Crystal & Space group & System & Theory & Remark & Result \\
\hline
pristine surface of amorphous InGaZnO$_4$ & - & surface Zn atom (bonded to 3 O, and to Cl of the adsorbate; 1.8 Å below the adsorbate-free surface's top heavy atom) beside intact adsorbed SiH2Cl2, adsorbate coverage of 0.86 per nm² & r²SCAN on r²SCAN+rVV10 geometries & one small patch, and a learned potential made the glass; at best metastable, as a reacted form is lower & ground-state QTAIM charge of Zn 1.26 e; final-state Bader charge of Zn, including the core-hole charge 1.85 e \\
wurtzite ZnO & P63mc & Sb on Zn's site, charge +1, atom: Zn with 4 O at 1.95 to 2.08 Å, 3.5 Å from the defect & r2SCAN meta-GGA & - & Zn Bader charge q (ground state) 1.28 e; change in Zn Bader charge relative to the perfect crystal 0.01 e \\